First-principles data

1. methylated amorphous SiO2 (a model of SiOCH), with 2.8 Si-CH3 and 1.4 OH per nm², H2 adsorbed on a full inhibitor layer of (diethylamino)trimethylsilane (bound by SiMe3(NEt2) + H* → SiC3H9* + C4H11N; 0.7 per nm²), 1.45 nm² cell: transition-state theory on rev-vdW-DF2//r²SCAN+rVV10 (remark: r2SCAN+rVV10 missed its lab check on layers' densities and losses; one patch of a glass that a learned potential made; the slab may have a lower form) base-10 logarithm of the rate constant for desorption of the intact molecule in s⁻¹ at 150 °C 12.9, base-10 logarithm of the rate constant for desorption of the intact molecule in s⁻¹ at 250 °C 12.9, base-10 logarithm of the rate constant for desorption of the intact molecule in s⁻¹ at 350 °C 12.9, base-10 logarithm of the rate constant for desorption of the intact molecule in s⁻¹ at 450 °C 12.8
2. pristine Cu(111), tetrakis(tert-butoxo)hafnium adsorbed on a full inhibitor layer of butanethiol (bound by BuSH → C4H9S* + ½ H2; 6.1 per nm²), simulation cell cross-section 1.48 nm²: transition-state theory on optB88-vdW//r²SCAN+rVV10 (remark: not checked against measurements; with estimated vibrations) base-10 logarithm of the rate constant for desorption of the intact molecule in s⁻¹ at 150 °C 11.4
3. amorphous Al2O3 film surface with an areal OH density of 7.2/nm², dicarbonyl(methylcyclopentadienyl)(nitrosyl)molybdenum adsorbed on a full inhibitor layer of aniline (bound by aniline + OH* → C6H6N* + H2O; 4.5 per nm²), less one molecule per cell,, simulation cell cross-section 1.11 nm²: transition-state theory on rev-vdW-DF2//r²SCAN+rVV10 (remark: not checked against measurements; one patch of a glass that a learned potential made; the slab has a lower form; with estimated vibrations) base-10 logarithm of the rate constant for desorption of the intact molecule in s⁻¹ at 150 °C 12.8
4. amorphous Si3N4 with surface densities of 4.3 NH2 and 4.3 NH per nm², HfCl4 adsorbed on a full inhibitor layer of benzoic acid (bound by PhCOOH + NH2* → C7H5O2* + NH3; 4.3 per nm²), simulation cell cross-section 1.16 nm²: transition-state theory on HSE06-D3(BJ)//r²SCAN+rVV10 (remark: not checked against measurements; one patch of a glass that a learned potential made; the slab has a lower form; with estimated vibrations) base-10 logarithm of the rate constant for desorption of the intact molecule in s⁻¹ at 150 °C 11.8, base-10 logarithm of the rate constant for desorption of the intact molecule in s⁻¹ at 250 °C 12.7
5. bare W(110), tetrakis(dimethylamido)hafnium adsorbed on a full inhibitor layer of butylamine (bound by BuNH2 → C4H10N* + ½ H2; 6.1 per nm²), 1.48 nm² cell: transition-state theory on optB88-vdW//r²SCAN+rVV10 (remark: not checked against measurements; with estimated vibrations) base-10 logarithm of the rate constant for desorption of the intact molecule in s⁻¹ at 150 °C 11.1, base-10 logarithm of the rate constant for desorption of the intact molecule in s⁻¹ at 250 °C 12.7
6. pristine Ru(0001), tetrakis(dimethylamido)hafnium adsorbed on a full inhibitor layer of butanethiol (bound by BuSH → C4H9S* + ½ H2; 5.7 per nm²), less one molecule per cell,, simulation cell cross-section 1.57 nm²: transition-state theory on optB88-vdW//r²SCAN+rVV10 (remark: not checked against measurements; with estimated vibrations) base-10 logarithm of the rate constant for desorption of the intact molecule in s⁻¹ at 150 °C 9.3, base-10 logarithm of the rate constant for desorption of the intact molecule in s⁻¹ at 250 °C 11.2, base-10 logarithm of the rate constant for desorption of the intact molecule in s⁻¹ at 350 °C 12.5
7. clean (100) surface of TiN, bis(ethylcyclopentadienyl)ruthenium adsorbed on a full inhibitor layer of pyrrole (bound by pyrrole → C4H4N* + ½ H2; 3.9 per nm²), simulation cell cross-section 1.78 nm²: transition-state theory on optB88-vdW//r²SCAN+rVV10 (remark: not checked against measurements; the inhibitors move aside, over an unknown barrier; with estimated vibrations) base-10 logarithm of the rate constant for desorption of the intact molecule in s⁻¹ at 150 °C 10.4, base-10 logarithm of the rate constant for desorption of the intact molecule in s⁻¹ at 250 °C 11.9, base-10 logarithm of the rate constant for desorption of the intact molecule in s⁻¹ at 350 °C 12.9
8. bare Mo(110), MoCl5 adsorbed on a full inhibitor layer of CF3COOH (bound by CF3COOH → C2OF3* + O* + ½ H2; 3.9 per nm²), 1.54 nm² cell: transition-state theory on rev-vdW-DF2//r²SCAN+rVV10 (remark: not checked against measurements; with estimated vibrations) base-10 logarithm of the rate constant for desorption of the intact molecule in s⁻¹ at 250 °C 12.8
9. amorphous HfO2 film surface with an areal OH density of 6.7/nm², full inhibitor layer of benzaldehyde (bound by benzaldehyde → benzaldehyde*), 0.8 molecules per nm² in a 1.19 nm² surface cell: transition-state theory on rev-vdW-DF2//r²SCAN+rVV10 (remark: r2SCAN+rVV10 missed its lab check on layers' densities and losses; one more molecule would fit; one patch of a glass that a learned potential made; this layer may not form) base-10 logarithm of the rate constant for desorption of the intact molecule in s⁻¹ at 150 °C 6.1, base-10 logarithm of the rate constant for desorption of the intact molecule in s⁻¹ at 250 °C 8.4, base-10 logarithm of the rate constant for desorption of the intact molecule in s⁻¹ at 350 °C 9.9, base-10 logarithm of the rate constant for desorption of the intact molecule in s⁻¹ at 450 °C 11.0
10. Si0.5Ge0.5(100)-(2×1) slab with one H adsorbed on each atom of the surface dimers, Ge2H6 adsorbed, simulation cell cross-section 1.22 nm²: transition-state theory on HSE06-D3(BJ)//r²SCAN+rVV10 (remark: not checked against measurements; one random arrangement of the alloy) base-10 logarithm of the rate constant for desorption of the intact molecule in s⁻¹ at 150 °C 10.4, base-10 logarithm of the rate constant for desorption of the intact molecule in s⁻¹ at 250 °C 11.4, base-10 logarithm of the rate constant for desorption of the intact molecule in s⁻¹ at 350 °C 12.1, base-10 logarithm of the rate constant for desorption of the intact molecule in s⁻¹ at 450 °C 12.6
11. amorphous Ta2O5 with 4.7 OH per nm², tricarbonyl(trimethylenemethane)ruthenium adsorbed on a full inhibitor layer of (dimethylamino)trimethylsilane (bound by SiMe3(NMe2) + H* → SiC3H9* + C2H7N; 3.9 per nm²), 1.27 nm² cell: transition-state theory on HSE06-D3(BJ)//r²SCAN+rVV10 (remark: not checked against measurements; one patch of a glass that a learned potential made; the slab has a lower form; with estimated vibrations) base-10 logarithm of the rate constant for desorption of the intact molecule in s⁻¹ at 150 °C 12.1
12. (110) face of silicon in which every outermost atom carries one hydrogen atom, PH3 adsorbed, simulation cell cross-section 1.25 nm²: transition-state theory on rev-vdW-DF2//r²SCAN+rVV10 (remark: not checked against measurements) base-10 logarithm of the rate constant for desorption of the intact molecule in s⁻¹ at 150 °C 12.8, base-10 logarithm of the rate constant for desorption of the intact molecule in s⁻¹ at 250 °C 13.0, base-10 logarithm of the rate constant for desorption of the intact molecule in s⁻¹ at 350 °C 13.0, base-10 logarithm of the rate constant for desorption of the intact molecule in s⁻¹ at 450 °C 13.0